[vdW-DF-cx] NiSi3Zr3 (space group C2/m, monoclinic): DOS within ~0.4 eV of EF = 0.499 states/eV per atom
[HSE06 hybrid DFT] thallium metaphosphate (space group P21/c, monoclinic), (001) slab, 12.1 Å film: average distance from each atom to its closest neighbor = 1.771 Å, film thickness (nucleus to nucleus) = 10.14 Å, minimum nearest-neighbour distance = 1.476 Å
[HSE06 hybrid DFT] silver gallium telluride (space group Pmn21, orthorhombic): DOS within ~0.4 eV of EF = 0.036 states/eV per atom
[mBEEF] Ir3Si (space group I4/mcm), (101) surface, 4.4 Å film: WF = 5.31 eV
[DFT (PBEsol)] Ir7Ga (space group Fm-3m), Ni substituting for Ir (next to 12 Ir), 3.57% Ni: DOS within ~0.4 eV of EF = 0.850 states/eV per atom
[PBEsol+U] N2OZr2 (space group Immm, orthorhombic), zirconium-site vanadium, under +3% of biaxial strain in the (100) plane (on the ordered crystal's own axes), 10% V: total spin moment ms of the cell = 1 μ_B, largest local magnetic moment (spin contribution) = 0.991 μ_B
[r2SCAN meta-GGA] GeSi3 (space group P31m), P substituting for Ge (site 2 of 2), 5.56% P: lattice parameter a = 6.701 Å, lattice parameter c = 6.368 Å, average bond length at the dopant site (4 nearest neighbors) = 2.358 Å, ΔV/V (per-atom volumes) = -0.352 %
[MACE-MPA-0 (machine-learned potential)] ScAsTe (space group Pnma): lowest ω_opt(Γ) (< 0 if imaginary) = 68.76 1/cm
[DFT-LDA] Au2GeSb (space group R-3m, rhombohedral), (11-20) slab, 7.9 Å film: DOS within ~0.2 eV of EF = 0.518 states/eV per atom
[HSE06 hybrid DFT] MnSnS4, neutral Mn vacancy in a sheet, 36-atom cell: calculated largest Eg near the Fermi energy = 0.534 eV, calculated HOMO-LUMO gap = 0.534 eV, total spin moment ms of the cell = 11 μ_B, largest local magnetic moment (spin contribution) = 3.526 μ_B
[HSE06 hybrid DFT] Cd3Hg2S3Se2 (space group C2, monoclinic), (100) slab, 4.7 Å film: average distance from each atom to its closest neighbor = 2.400 Å, film thickness (nucleus to nucleus) = 3.984 Å, minimum nearest-neighbour distance = 2.344 Å
[mBEEF] C2Co2Sr (space group I4/mmm, tetragonal), cobalt-site nickel (Ni_Co), 1 in 10 (remark: doubtful: it includes the strain energy of another functional's geometry): substitution energy = 0.46 eV